With one-shot HSE06 on r2SCAN+rVV10 orbitals and geometries, we obtain for a free-standing (101) film of 6 cation layers cut from tetragonal (P42/nmc) Hf0.5Zr0.5O2 (indexed on a 3.6 × 3.6 × 5.2 Å cell, Hf and Zr in alternate planes, bare, doped with 1 N for O and 1 F for O per 45 Å² cell, dopants in the second cation layer) (remark: the same calculation in r2SCAN+rVV10 missed its lab check; the doped film is only metastable; the doped film is only metastable with the dopants in the middle) a segregation energy from the film's middle (negative if favorable) of -0.511 eV per N.